First-principles data

Within ωB97M-V//ωB97X-D3(BJ), the reaction Rh(CO)(g) → Rh(g) + CO(g) (remark: not checked against measurements; a ground state's spin is unsure; an atom's spin-orbit lowering may be too small) is found to have a BDE(0 K) of 2.15 eV.
the Mn(OH) + O channel of gas-phase MnO(OH) dissociation was studied in ωB97M-V//ωB97X-D3(BJ) (remark: not checked against measurements; spin-contaminated), where its BDE(0 K) equals 4.15 eV.
Within ωB97M-V//ωB97X-D3(BJ), the OsOF₃ + F channel of gas-phase OsOF₄ dissociation (remark: not checked against measurements) is found to have a BDE(0 K) of 3.65 eV.
Within B2GP-PLYP-D3(BJ)//ωB97X-D3(BJ), the LaO + Cl channel of gas-phase LaOCl dissociation (remark: not checked against measurements) is found to have a BDE(0 K) of 4.89 eV.
the gas-phase dissociation MgCl(OiPr) → Mg(OiPr) + Cl was studied in CCSD(T)//ωB97X-D3(BJ) (remark: not checked against measurements), where its BDE(0 K) equals 4.79 eV.
Within ωB97M-V//ωB97X-D3(BJ), the HfO + F channel of gas-phase HfOF dissociation (remark: not checked against measurements) is found to have a BDE(0 K) of 5.71 eV.
the C₂H₃ + H channel of gas-phase C₂H₄ dissociation (parent molecule: ethylene) was studied in PBE0-D3(BJ)//ωB97X-D3(BJ) (remark: not checked against measurements), where its BDE(0 K) equals 4.55 eV.
Within PBE0-D3(BJ)//ωB97X-D3(BJ), the WOF₃ + F channel of gas-phase WOF₄ dissociation (remark: not checked against measurements) is found to have a BDE(0 K) of 5.45 eV.
the SeOF₂ + O channel of gas-phase SeO₂F₂ dissociation was studied in ωB97M-V//ωB97X-D3(BJ) (remark: not checked against measurements), where its BDE(0 K) equals 2.03 eV.
the gas-phase dissociation AlMe2(acac) → AlMe(acac) + CH3 (acac: acetylacetonato) was studied in r2SCAN-D4//ωB97X-D3(BJ) (remark: not checked against measurements), where its BDE(0 K) equals 3.48 eV.
the gas-phase dissociation SiF3(Me-amd) → SiF3 + Me-amd (Me-amd: N,N'-dimethylacetamidinato) was studied in ωB97M-V//ωB97X-D3(BJ) (remark: not checked against measurements), where its BDE(0 K) equals 4.79 eV.
Within B2GP-PLYP-D3(BJ)//ωB97X-D3(BJ), gas-phase Pt(CO)₂(PH₃) fragmentation yielding Pt(CO)(PH₃) and CO (remark: not checked against measurements) is found to have a BDE(0 K) of 1.06 eV.
the gas-phase dissociation SbH2(OMe) → SbH2 + OCH3 was studied in r2SCAN-D4//ωB97X-D3(BJ) (remark: not checked against measurements), where its BDE(0 K) equals 2.50 eV.
the gas-phase dissociation TeMe → Te + CH3 was studied in ωB97M-V//ωB97X-D3(BJ) (remark: not checked against measurements), where its BDE(0 K) equals 2.27 eV.
Within r2SCAN-D4//ωB97X-D3(BJ), the WCl₃ + H channel of gas-phase WHCl₃ dissociation (remark: not checked against measurements) is found to have a BDE(0 K) of 2.87 eV.
the AsHBr + Br channel of gas-phase AsHBr₂ dissociation was studied in r2SCAN-D4//ωB97X-D3(BJ) (remark: not checked against measurements), where its BDE(0 K) equals 2.62 eV.
Within ωB97M-V//ωB97X-D3(BJ), the gas-phase dissociation IrO2I → IrOI + O (remark: not checked against measurements; unsure, as CCSD(T) disagrees; includes a large, rough spin-orbit shift; a ground state's spin is unsure; spin-contaminated) is found to have a BDE(0 K) of 4.94 eV.
Within CCSD(T)//ωB97X-D3(BJ), the dissociation of gaseous CF₃CH=CHCF₃ into CF₃CHCCF₃ and H (parent molecule: (E)-1,1,1,4,4,4-hexafluoro-2-butene) (remark: not checked against measurements) is found to have a BDE(0 K) of 4.92 eV.
the Ni(NH₂) + Cl channel of gas-phase NiCl(NH₂) dissociation was studied in r2SCAN-D4//ωB97X-D3(BJ) (remark: not checked against measurements), where its BDE(0 K) equals 4.43 eV.
the gas-phase dissociation InMe2(CF3) → InMe(CF3) + CH3 was studied in CCSD(T)//ωB97X-D3(BJ) (remark: not checked against measurements), where its BDE(0 K) equals 2.73 eV.
Within B2GP-PLYP-D3(BJ)//ωB97X-D3(BJ), the gas-phase dissociation SiPh(OMe)3 → Si(OMe)3 + Ph (remark: not checked against measurements) is found to have a BDE(0 K) of 4.61 eV.
Within PBE0-D3(BJ)//ωB97X-D3(BJ), the gas-phase dissociation CrCp → Cr + Cp (remark: not checked against measurements) is found to have a BDE(0 K) of 2.27 eV.
the TaHF₃ + H channel of gas-phase TaH₂F₃ dissociation was studied in r2SCAN-D4//ωB97X-D3(BJ) (remark: not checked against measurements), where its BDE(0 K) equals 2.83 eV.
Within B2GP-PLYP-D3(BJ)//ωB97X-D3(BJ), the gas-phase dissociation TiCp2Me2 → TiCp2Me + CH3 (remark: not checked against measurements) is found to have a BDE(0 K) of 1.97 eV.
the SiH₂F + H channel of gas-phase SiH₃F dissociation was studied in B2GP-PLYP-D3(BJ)//ωB97X-D3(BJ) (remark: not checked against measurements), where its BDE(0 K) equals 3.91 eV.
the GaHF + F channel of gas-phase GaHF₂ dissociation was studied in r2SCAN-D4//ωB97X-D3(BJ) (remark: not checked against measurements), where its BDE(0 K) equals 5.37 eV.
the gas-phase dissociation Ti(NMe2)2(OH) → Ti(NMe2)(OH) + NMe2 was studied in r2SCAN-D4//ωB97X-D3(BJ) (remark: not checked against measurements), where its BDE(0 K) equals 3.45 eV.
the gas-phase dissociation BMe(OiPr) → BMe + OiPr was studied in B2GP-PLYP-D3(BJ)//ωB97X-D3(BJ) (remark: not checked against measurements), where its BDE(0 K) equals 4.87 eV.
Within ωB97M-V//ωB97X-D3(BJ), the Hf(NH₂)₃ + Cl channel of gas-phase HfCl(NH₂)₃ dissociation (remark: not checked against measurements) is found to have a BDE(0 K) of 5.55 eV.
the gas-phase dissociation Sn(OMe)3 → Sn(OMe)2 + OCH3 was studied in PBE0-D3(BJ)//ωB97X-D3(BJ) (remark: not checked against measurements), where its BDE(0 K) equals 1.13 eV.
Within r2SCAN-D4//ωB97X-D3(BJ), the gas-phase dissociation YCl3(NCMe) → YCl2(NCMe) + Cl (NCMe: acetonitrile) (remark: not checked against measurements) is found to have a BDE(0 K) of 5.02 eV.
Within CCSD(T)//ωB97X-D3(BJ), the gas-phase dissociation GeMe2 → GeMe + CH3 (remark: not checked against measurements; a structure keeps a stray imaginary mode) is found to have a BDE(0 K) of 2.74 eV.